| Crystal | Space group | Functional | Remark | Result |
|---|---|---|---|---|
| Li₂V₂P₃O₁₂ | P2₁/c | r²SCAN+U | - | energy above hull 13 meV/atom; density 3.03 g/cm³ |
| spinel cadmium chromite | - | r²SCAN+U | - | mean Bader charge (Cd) 1.28 e; mean Bader charge (Cr) 1.86 e; mean Bader charge (O) -1.25 e |
| Al₅Pd₄La₂ | Fmmm | DFT-r2SCAN | - | quadrupole coupling size (Pd) 38.1 MHz; highest NQR line (Pd) 10.5 MHz |
| CdTlBr₂F | P2₁/m | r²SCAN+rVV10 | - | volume 27 Å³ per atom |
| ZrTi3V8 | Cm | DFT-r2SCAN | - | states at the Fermi level 1.54 per eV per atom |
| C₁₆H₁₃NO₇Zn | P1̄ | DFT-HSE06 | - | computed least direct gap 3.66 eV; computed band gap with spin-orbit coupling 3.61 eV |
| Mo₅V₂Nb₅ | C2/m | DFT-r2SCAN | - | width of hyperbolic range 0.00 eV; mean interband ε2 from 800 to 2500 nm 51 |
| Ga₂InPd₉ | P4/mmm | DFT-r2SCAN | metallic, and in good metals electrons carry most of the heat | bulk over shear modulus 4.40; longitudinal sound speed 4.48 km/s; transverse sound speed 1.87 km/s; mean sound speed 2.11 km/s; Debye temperature 255 K; minimum lattice thermal conductivity 0.75 W/(m K) |
| InCu₂Ca₂ | Cmmm | DFT-r2SCAN | - | unscreened plasma energy of free electrons 5.40 eV; least unscreened plasma energy over polarisations 4.73 eV; lowest plasmon 10.90 eV; plasmonic quality −ε1/ε2 at 633 nm 1.1; sunlight absorbed by an opaque piece 32 %; daylight through a 10 nm film 45 % |
| AuZr₂O | Cmcm | DFT-r2SCAN | - | states at the Fermi level 0.53 per eV per atom |
| OsPb₂SrO₆ | P2₁/c | DFT-r2SCAN | - | states at the Fermi level per eV per atom of its element (Sr 4d) 0.035; states at the Fermi level per eV per atom of its element (Pb 6s) 0.045; states at the Fermi level per eV per atom of its element (Pb 6p) 0.060; states at the Fermi level per eV per atom of its element (Os 5d) 0.93; states at the Fermi level per eV per atom of its element (O 2p) 0.19 |
| Ru₃CoCa₂B₄ | P4̄m2 | DFT-r2SCAN | - | unscreened plasma energy of free electrons 2.94 eV; least unscreened plasma energy over polarisations 1.45 eV; lowest plasmon 14.58 eV; sunlight absorbed by an opaque piece 60 %; daylight through a 10 nm film 44 %; width of hyperbolic range 0.00 eV |
| Ga₈ZnAg₆ | R3̄ | DFT-r2SCAN | - | width of hyperbolic range 0.00 eV; mean interband ε2 from 800 to 2500 nm 69 |
| strontium peroxide | Pnma | DFT-r2SCAN | - | hydrostatic bulk modulus 70.0 GPa |
| Fe₄YGe₂ | P4₂/mnm | DFT-r2SCAN | - | mean Bader basin volume (Y) 15.2 Å³; mean Bader basin volume (Fe) 13.2 Å³; mean Bader basin volume (Ge) 19.1 Å³ |
| Sr₆AsP₂N | P2₁/c | r²SCAN+rVV10 | - | bulk over shear modulus 2.21; longitudinal sound speed 4.27 km/s; transverse sound speed 2.27 km/s; mean sound speed 2.54 km/s; Debye temperature 244 K; minimum lattice thermal conductivity 0.51 W/(m K) |